Calculated properties

| crystal | symmetry | system | functional | remark | result |
|---|---|---|---|---|---|
| tetragonal PdAl3Bi3 | I4mm | on the lattice of PdIn3Bi3 | OFR2 | doubtful: a control may not isolate what it is meant to, or may not be quite as described | density of states within about 0.2 eV of the Fermi level 0.576 states/eV per atom |
| monoclinic TaWAl6 | C2/m | - | MACE-MPA-0 (machine-learned potential) | without LO-TO splitting | highest zone-center phonon 369 cm-1 |
| orthorhombic ZnHfO3 | Amm2 | - | GW (G0W0@HSE06) | - | calculated smallest direct gap 5.126 eV |
| CoPt4Cu3 | I4/mmm | - | BLYP | doubtful: it includes the strain energy of another functional's geometry | formation energy 0.0 eV/atom |
| orthorhombic LiTcO4 | Cmcm | - | HSE06 hybrid DFT | - | onset of strong absorption (10 per μm) 5.022 eV; reflectance at 589 nm 10.92 %; refractive index at 589 nm 1.987; extinction coefficient at 589 nm 0.000; refractive index at 193 nm 1.285; extinction coefficient at 193 nm 1.124 |
| trigonal TiSnPtSe6 | P312 | at 2 GPa | r²SCAN+rVV10 | - | lattice constant a 6.357 Å; lattice constant c 5.880 Å; density 6.742 g/cm³; mean distance to the nearest neighbour 2.546 Å; shortest distance from Ti to its first shell of neighbours 2.574 Å; longest distance from Ti to its first shell of neighbours 2.574 Å |
| monoclinic CsK2TlCl4 | P2/m | +1% biaxial strain in the (010) plane | HSE06 hybrid DFT | - | onset of strong absorption (10 per μm) 5.313 eV; reflectance at 589 nm 6.730 %; refractive index at 589 nm 1.701; extinction coefficient at 589 nm 0.000; refractive index at 193 nm 2.008; extinction coefficient at 193 nm 0.861 |
| tetragonal USbTe | I4/mmm | - | DFT (PBEsol) | without LO-TO splitting | highest zone-center phonon 168 cm-1 |